Task: estimate the transition-state theory on optB88-vdW//r2SCAN+rVV10 result for the reaction Ru(EtCp)2 → C14H17Ru* + H* (by C-H scission; Ru(EtCp)2 = bis(ethylcyclopentadienyl)ruthenium) at a full inhibitor layer of pentanenitrile (bound by BuCN → C5H8N* + ½ H2; 2.5 per nm²) on pristine Ru(0001) (1.57 nm² cell, gas at 10 Pa) (remark: not checked against measurements; an unconfirmed saddle; assumes that the H is carried off; with estimated vibrations).
Answer: log10 of the site-normalised net rate (s⁻¹) at 150 °C, parallel reactions not considered 1.2, log10 of the site-normalised net rate (s⁻¹) at 250 °C, parallel reactions not considered 0.6 and log10 of the site-normalised net rate (s⁻¹) at 350 °C, parallel reactions not considered 0.3

Task: estimate the PBEsol + Boltzmann transport with electron-phonon scattering result for AlB2-type LuB<sub>2</sub> (remark: the same calculation in r2SCAN missed its lab check on Hall coefficients for a constant mean free path).
Answer: ordinary R<sub>H</sub> at 295 K (H ∥ a, low-field limit, negative if electron-like) 0.656 ×10⁻¹⁰ m³/C, low-field ordinary R<sub>H</sub> (295 K, H ∥ c) -0.069 ×10⁻¹⁰ m³/C, direction-averaged ordinary low-field Hall coefficient R<sub>H</sub> at 295 K (negative for electrons) 0.415 ×10⁻¹⁰ m³/C and phonon-limited Hall mobility at 295 K from direction-averaged transport coefficients 4.6 cm²/(V s)

Q: What does CCSD(T)//PBE0-D3(BJ) give for the gas-phase reaction TeH(OSiMe3) → TeH + OSiMe3 (remark: not checked against measurements; spin-orbit coupling is treated only roughly)?
A: The bond strength as the dissociation enthalpy at T = 298 K is 264.0 kJ/mol.

Q: What does rev-vdW-DF2 give for Ti(cyclo[CCHCHCHCH])(N(CH3)2)3 adsorbed on Si-terminated C54-TiSi2(111) (remark: the surface itself rearranges)?
A: The net adsorbate charge (Bader partitioning of the electron density) is -0.84 e, the change in work function due to adsorption of one adsorbate per 1.82 nm² is -1.41 eV and the maximum harmonic vibrational wavenumber of the adsorbate is 3139 cm-1.

Task: estimate the HSE06 result for a complex of an O vacancy and H at an interstitial site in HfZrO<sub>4</sub> (space group Pc) (polar orthorhombic phase, Hf and Zr in alternate (001) planes, charge -2, spin 1/2, on the O site with 1 Hf and 2 Zr at a mean 2.11 Å, about C1 symmetry, nucleus: Hf with 7 O at 2.05 to 2.24 Å, 3.55 Å from the atom with the most spin).
Answer: atomic spin population (Voronoi partitioning) 0.003 electrons and d-projected spin magnetization within the atom's PAW sphere 0.002 electrons

Task: estimate the r2SCAN+rVV10 result for a slab model of the tetragonal ZrO<sub>2</sub> (101) surface (P42/nmc, free-standing, 4 cation layers) (indexed on a 3.6 × 3.6 × 5.2 Å cell, bare) (remark: not checked against measurements).
Answer: CN_eff (cation layer 1 from the surface, two-face average) 6.0 and CN_eff (cation layer 2 from the surface, two-face average) 7.0

Task: estimate the r2SCAN+rVV10 result for an unsupported (011) nanosheet comprising 8 cationic layers of m-HfO<sub>2</sub> (P21/c) (with 1 HF taken up on each face per 37 Å² cell) (remark: not checked against measurements).
Answer: ⟨q<sub>Bader</sub>⟩ of cations in cation layer 1 (surface layer = 1, average of both faces) 2.65 e, ⟨q<sub>Bader</sub>⟩ of cations in cation layer 2 (surface layer = 1, average of both faces) 2.65 e, ⟨q<sub>Bader</sub>⟩ of cations in cation layer 3 (surface layer = 1, average of both faces) 2.65 e and ⟨q<sub>Bader</sub>⟩ of cations in cation layer 4 (surface layer = 1, average of both faces) 2.65 e

Task: estimate the ωB97M-V/C-PCM//B3LYP-D4 result for Si–Si bond cleavage in the silicon cluster model Si(SiH<sub>3</sub>)F<sub>2</sub>-SiH<sub>3</sub> by HF<sub>2</sub>⁻ in the presence of NH<sub>4</sub>⁺ in aqueous solution (3 further explicit waters, etchant at 1 mol/L, its parts already together, associative path) (remark: this method missed its lab check; the change with temperature is unreliable; rough, as its top isn't a saddle; B3LYP-D4 and ωB97M-V disagree, so the saddle may be misplaced).
Answer: log10 of the Eyring rate constant per bond (s⁻¹) at 80 °C and 1 M preassociated etchant 1.1

Task: estimate the optB86b-vdW on r2SCAN geometries result for Ni impurity in WSi<sub>2</sub> (space group I4/mmm) (rich limits set by the pure elements or spontaneous vacancies, ignoring other compounds) (remark: not checked against measurements; may not be converged with the cell's size; this route is in doubt).
Answer: Q<sub>int</sub> (equilibrium, W-rich, from the most stable site) 4.84 eV and Q<sub>int</sub> (equilibrium, Si-rich, from the most stable site) 4.65 eV

Q: What does r2SCAN+rVV10 give for a single Cl atom adsorbed on a suspended 2H-MoTe<sub>2</sub> monolayer (remark: not checked against measurements)?
A: The defect formation energy in the neutral charge state, with the chemical potential set by Cl<sub>2</sub> gas is -0.09 eV.

Task: estimate the PBEsol result for Nb<sub>7</sub>As<sub>4</sub> (space group C2/m) (r2SCAN structure, axes b < c < a).
Answer: average Fermi velocity 2.83 ×10⁵ m/s

Task: estimate the r2SCAN-D4/SMD//B3LYP-D4 with no outer waters result for the displacement of H<sub>2</sub>O from neutral [PbCl<sub>2</sub>(H<sub>2</sub>O)] by Cl⁻ in water to give the [PbCl<sub>3</sub>]⁻ anion (remark: the same calculation in ωB97M-V/SMD missed its lab check; the method's mean absolute error on like measurements is 8.8 log units).
Answer: common logarithm of the equilibrium binding constant at 25 °C 7.5

Q: What does r2SCAN+rVV10 give for the reaction Si-CH3 + H2O → Si-OH + CH4 of one molecule with one Si-CH3 bond in organosilicate glass (SiCOH) with CH3/Si = 1 (Si<sub>22</sub>C<sub>22</sub>O<sub>33</sub>H<sub>66</sub> model) (at one 1.85 Å bond picked for a low transition state, with the attacked Si bonded to 2 O and 2 C, and the leaving C to 3 H and 1 Si at angles of 111°, 111° and 113° to the bond, at the transition state) (remark: the glass is a bond-switching model)?
A: The imaginary frequency (rest of the glass fixed) is 951 cm-1, the separation between the Si under attack and the departing C is 2.17 Å, the distance from the molecule-derived O to the attacked Si site is 1.89 Å, the separation of the migrating hydrogen from the molecule-derived oxygen is 1.31 Å and the separation between the departing carbon and the hydrogen being transferred is 1.29 Å.

Task: estimate the r2SCAN+rVV10 result for polar orthorhombic Hf<sub>0.5</sub>Zr<sub>0.5</sub>O<sub>2</sub> (space group Pca2_1) with 6.25% of the cations replaced by Ga and 6.25% by Ta (stress-free, one quasi-random Hf14Zr14Ga2Ta2O64 cell, uniform polarization reversal with oxygen crossing the cation planes, through Pbcm).
Answer: average anion displacement relative to the cations 0.738 Å and Z* of an anion averaged over its travel -2.03 e

Q: What does r2SCAN+rVV10 give for polar orthorhombic (Pca21) ZrO<sub>2</sub> with Mg on 3.12% of the cation sites and compensating vacancies on 1.56% of the O sites (stress-free, one quasi-random Zr31MgO63 cell, single domain, axis 1 the long one and 3 along the polarization as counted from fluorite)?
A: The clamped-ion term e33^(0) is 0.62 C/m², the ionic contribution to the piezoelectric coefficient e33 is -2.09 C/m² and the elastic constant C33 without internal-strain relaxation is 418 GPa.

Q: What does PBE0-D3(BJ)/SMD//B3LYP-D4 with 12 explicit outer waters give for the binding of C<sub>2</sub>H<sub>3</sub>O<sub>2</sub>⁻ to [Au(H<sub>2</sub>O)<sub>2</sub>]⁺ in water to form [Au(C<sub>2</sub>H<sub>3</sub>O<sub>2</sub>)(H<sub>2</sub>O)] and H<sub>2</sub>O (ligand, in any protonation state: acetate) (remark: the same calculation in ωB97M-V/SMD missed its lab check; the method's mean absolute error on like measurements is 2.2 log units)?
A: The common logarithm of the equilibrium binding constant at 25 °C is 3.5.

Q: What does r2SCAN+rVV10 give for the reaction C5H7O2* + H2 → Hacac + H* at a full inhibitor layer of acetylacetone (enol) (bound by Hacac → C5H7O2* + ½ H2; 2.7 per nm²) on pristine Cu(111) (1.48 nm² cell) (remark: this method missed its lab check on layers' densities and losses)?
A: The E<sub>TS</sub> − E(separated reactants) is 0.47 eV, the largest local barrier along the path, from an on-path minimum is 0.45 eV, the reaction energy before product desorption, relative to the separated reactants is -0.01 eV, the ΔE<sub>r</sub> for non-interacting reactants going to non-interacting products is 0.60 eV and the E<sub>des</sub> of the gaseous product is 0.60 eV.

Task: estimate the HSE06 on r2SCAN+rVV10 geometries result for wz-AlN with a cation-site Sc concentration of 8.33% ((0001) film at +3% biaxial strain, one quasi-random Al44Sc4N48 cell, uniform polarization reversal through the layered hexagonal structure) (remark: not checked against measurements).
Answer: ΔE<sub>sw</sub> (switching barrier) 168.6 meV per formula unit

Task: estimate the ωB97X-D3(BJ) result for gaseous Pt(OAc)⁺ (singlet, cation of: (acetato)platinum).
Answer: Hirshfeld charge q(Pt) 0.76 e and Hirshfeld charge on the acetato ligand 0.24 e

Q: What does PBEsol on HSE06 geometries give for Si-site As in β-Si<sub>3</sub>N<sub>4</sub> (charge -2, spin 1/2, about C1 symmetry) (remark: this charge is never the stable one)?
A: The total spin-up minus spin-down population of the As atoms is 0.52 electrons, the total spin-up minus spin-down population of the N atoms is 0.37 electrons and the total spin-up minus spin-down population of the Si atoms is 0.12 electrons.

Q: What does DD-r2SCAN give for B on C's site next to Si on C's site in C (space group Fd-3m) (in its lowest form at each charge)?
A: The (1+/0) level relative to the valence band maximum is 0.36 eV, the shift per unit pressure of the (+1/0) defect level measured from the valence band edge, E<sub>T</sub> − E<sub>V</sub> is 2 meV/GPa and the pressure coefficient of E<sub>C</sub> − ε(+1/0) is 4 meV/GPa.

Task: estimate the r²SCAN result for a Ga atom (bonded to 4 O at 1.82 to 1.89 Å) in a-In-Ga-O (cation ratio In:Ga = 1:2) (defect-free, quenched sample 1) (remark: such values missed their lab check; a learned potential made the glass; the sign means little, as η is near 1).
Answer: nuclear quadrupole coupling constant C_Q of ⁷¹Ga -17.1 MHz and η<sub>Q</sub> 0.97

Q: What does PBEsol on HSE06 geometries give for a complex of Zn on the Ga site and Zn on the Ga site in InGaZnO<sub>4</sub> (space group P2/m) (Ga and Zn ordered in rows, charge 0, spin 1, about C2h symmetry, nucleus: Zn with 5 O at 1.96 to 2.20 Å, 2.04 Å from the atom with the most spin, mean of 4 alike) (remark: a mean over unlike nuclei or directions; not a gapped ground state in this method; the isotropic part lacks core polarization)?
A: The ⁶⁷Zn isotropic hyperfine interaction A<sub>iso</sub> is -7.81 MHz and the ⁶⁷Zn anisotropic hyperfine constant b (A∥ = a + 2b) is -1.27 MHz.

Task: estimate the r2SCAN+rVV10//rev-vdW-DF2 result for the reaction H2* → 2 H* on Si-terminated tetragonal MoSi2(112) precovered with 16.9 F per nm² (1.24 nm² cell) (remark: the same calculation in rev-vdW-DF2 missed its lab check on clean surfaces' barriers; the surface itself rearranges; the barrier may be too high, as the path starts above the reactants' lowest state; the layer rearranges into a higher form than its reference, and a lower one may exist; may include a further rebuilding of the surface; the saddle is mainly another motion than the bond's breaking).
Answer: activation barrier relative to the adsorbed reactant 1.26 eV and activation barrier for the back reaction starting from separately adsorbed products 1.40 eV

Task: estimate the rev-vdW-DF2 result for hfac adsorbed on Ir(111) (hfac: hexafluoroacetylacetonate) (remark: this method missed its lab check).
Answer: reaction energy of formation from gaseous H<sub>2</sub>O, CH<sub>4</sub>, HF and H<sub>2</sub> 8.56 eV

Q: What does ωB97X-D3(BJ) give for gaseous SiF(NHMe)⁺ (doublet, cation of: fluoro(methylamido)silicon)?
A: The Hirshfeld charge q(Si) is 0.85 e, the Hirshfeld charge q(F) is -0.10 e, the Hirshfeld charge on the methylamido ligand is 0.24 e, the Hirshfeld N<sub>α</sub> − N<sub>β</sub> for the Si atom is 0.80, the Hirshfeld N<sub>α</sub> − N<sub>β</sub> for the F atom is 0.08 and the Hirshfeld spin population on the methylamido ligand is 0.11.

Q: What does r2SCAN+rVV10//rev-vdW-DF2 give for the surface reaction N<sub>2</sub>H<sub>4</sub>(ads) → 2 NH<sub>2</sub>(ads) on Rh(111) with 1.3 preadsorbed acetylacetonate ligands per nm² (1.57 nm² cell, acac: acetylacetonate) (remark: not checked against measurements; the slab's lower magnetic state isn't used)?
A: The energy of reaction with all species adsorbed separately is -1.23 eV.

Q: What does RPBE//rev-vdW-DF2 give for AlCpCl2 adsorbed on Al/Rh-terminated RhAl(110) (remark: the same calculation in rev-vdW-DF2 missed its lab check on binding energies)?
A: The ΔG<sub>ads</sub> (harmonic approximation, 200 °C, 10 Pa) is 0.56 eV, the ΔG<sub>ads</sub> (harmonic approximation, 300 °C, 10 Pa) is 0.86 eV and the ΔG<sub>ads</sub> (harmonic approximation, 400 °C, 10 Pa) is 1.16 eV.

Q: What does rev-vdW-DF2 give for the reaction Ni(dmap)* + O* → Ni(CH3N(CH2)CH2CH(CH3)O)* + OH* on Ni(111) (dmap: 1-dimethylamino-2-propoxide) (remark: this method puts whole depositions too far uphill)?
A: The energy of reaction with all species adsorbed separately is 0.24 eV.

Q: What does ωB97M(2)//PBE0-D3(BJ) give for the gas-phase reaction NiHCl → Ni + HCl (remark: not checked against measurements; the saddle lies below the separated products; the program warned about an electronic state)?
A: The Δ‡H at 298 K (one step) is 148.7 kJ/mol.

Task: estimate the r2SCAN+rVV10//rev-vdW-DF2 result for the reaction MoHCp(CO)3* + H* → MoCp(CO)3* + H2* on Mo(110) (remark: this method puts whole depositions too far uphill).
Answer: energy of reaction with all species adsorbed separately -0.07 eV

Q: What does B2GP-PLYP-D3(BJ)//ωB97X-D3(BJ) give for the gas-phase dissociative electron attachment e⁻ + GaH(OMe) → GaH⁻ + OCH3 (remark: not checked against measurements)?
A: The reaction threshold energy from thermochemistry at 0 K is 2.35 eV.